Calculated properties

PBEsol gives Zn2STe (R3m) (+3.6% shear strain between [0001] and [1-100]) a lowest zone-centre optic mode frequency (negative when imaginary) of 34.07 cm⁻¹.

PET-OMAD-S (machine-learned potential) gives tetragonal GaSb (#136) an E_form of -0.05 eV/atom. Experiment gives GaSb (F-43m) a formation enthalpy of -41.8 kJ/mol (298 K).

r²SCAN predicts that tetragonal ordered Hf₀.₂₅Ti₀.₇₅N (#139) has a near-Fermi-level density of states (DOS, window half-width ≈ 0.2 eV) of 0.409 states/eV per atom.

rSCAN predicts that In (Cmcm) (remark: doubtful) has an average Fermi velocity of 13.64 10⁵ m/s.